DFT results

RPBE ΔSCF on r²SCAN+rVV10 geometries gives a surface Pt atom (bonded to 9 Pt, and to C of the adsorbate; 0.1 Å above the adsorbate-free surface's top heavy atom; one of 2 alike) beside the adsorbed product of the step Ni(CO)4 → Ni(CO)3* + CO* on uncovered (111) face of platinum (surface concentration Γ = 0.94 nm⁻²) (remark: its lab check passed, but had no case like this; the program warned about the relaxation's electronic state; the product may have lower forms) a Pt 4f7/2 core-level binding energy relative to EF (calibrated against one experimental peak) of 71.19 eV and a XPS chemical shift of Pt 4f7/2 from the substrate component of 0.12 eV.